trigonal PRuTi (No. 157), substitutional S on the P site (next to 6 Ru and 3 Ti), on 1 of 9 sublattice sites by rev-vdW-DF2 → D(E) averaged from about 0.4 eV below to about 0.4 eV above E_F 0.656 states/eV per atom
Fe3Pd5 (Cmmm), neutral Pd-on-Fe antisite (next to 2 Fe and 10 Pd), 32-atom cell by GGA-PBEsol → D(E) averaged from about 0.4 eV below to about 0.4 eV above E_F 0.856 states/eV per atom, spin polarisation near the Fermi level -54.67 %, total magnetic moment per cell 40.44 μB, largest local spin magnetic moment μ_spin 3.160 μB
hexagonal AgBaPd (No. 187), substitutional Pt on the Ag site, on 1 of 12 sublattice sites by GGA-PBEsol → D(E) averaged from about 0.4 eV below to about 0.4 eV above E_F 0.378 states/eV per atom
Au5Sn (R32) by SOGGA → D(E) averaged from about 0.4 eV below to about 0.4 eV above E_F 0.286 states/eV per atom